Computed values

orthorhombic copper magnesium scandium selenide CuMgScSe3 in Cmcm by r²SCAN => C11 147 GPa, C12 34.3 GPa, C13 26.7 GPa, C22 110 GPa, C23 38.0 GPa, C33 97.4 GPa
orthorhombic NaBi(CO3)2 in Pmc21 by r²SCAN => energy above the hull (EAH) 5 meV/atom, E_coh 5.16 eV per atom, calculated density 4.95 g/cm3, ΔEf with SOC -1.538 eV per atom
triclinic BaFe(SeO4)2 in P-1 by r²SCAN+U => occupation n_2p per O atom 4.9, oxygen 2p band centre (filled states only, valence band top at zero) -4.23 eV
monoclinic AgCuSb2Se4 in C2 by r²SCAN+rVV10 => Sb-site Vzz -12.4 ×10²¹ V/m², asymmetry parameter η of the Sb EFG tensor 0.62, magnitude of e²qQ/h at the Sb site 163 MHz, highest ν_NQR(Sb) 45.9 MHz
Hf5AuZn4 in P4/mmm by r²SCAN (remark: metallic, and in good metals electrons carry most of the heat) => B/G ratio 2.94, longitudinal speed of sound 3.90 km s⁻¹, transverse sound velocity 1.89 km s⁻¹, mean sound speed 2.12 km s⁻¹, θD 241 K, theoretical minimum κL 0.62 W/mK
NbMnRhGa in F-43m by r²SCAN => ratio of absorption cross-section to particle volume for a small sphere suspended in water at wavelengths of 400 to 700 nm 10 μm²/μm³, ratio of absorption cross-section to particle volume for a small sphere suspended in water at wavelengths of 700 to 1350 nm 4.2 μm²/μm³
rhombohedral intermetallic Nb2Cr3Fe in R-3m by r²SCAN => average volume per atom 13.8 Å3/atom
Sr2Eu2P2O in I4/mmm by HSE06 => calculated band gap 0.44 eV
tetragonal NpCl4F in I4/m by r²SCAN+rVV10 shifted to the HSE06 gap => direct absorption edge (α = 1 μm⁻¹) 2.78 eV, calculated offset of the absorption onset above the band gap 0.03 eV, direct absorption edge (α = 10 μm⁻¹) 3.53 eV, direct contribution to the absorption coefficient at 589 nm 0.00 per μm, maximum theoretical PV efficiency for a 0.5-micrometer-thick absorber (direct absorption only) 4.6 %
rhombohedral intermetallic La2Mg2Ni15 in R-3m by r²SCAN => magnetisation μ0M 0.25 T, spin polarization at the Fermi level -52 %
WCo5 in P-62m by r²SCAN => W-site Vzz 7.73 ×10²¹ V/m², asymmetry parameter η of the W EFG tensor 0.00
orthorhombic Y3GeO2 in Immm by r²SCAN => occupation n_2p per O atom 4.9, occupied O 2p band center relative to the Fermi level -5.80 eV